[DFT (PBE)] Sn4Se5S3 [Cm], +1% uniaxial strain along [100] (remark: doubtful): hole mass (harmonic mean over directions) = 0.716 m_e
[DFT (PBEsol)] SiCO4 [C2221], -1.2% uniaxial strain along [001]: hole mass (harmonic mean over directions) = 1.905 m_e, energy relative to the unstrained cell = 0.624 meV/atom, uniaxial stress, positive in tension = -1.192 GPa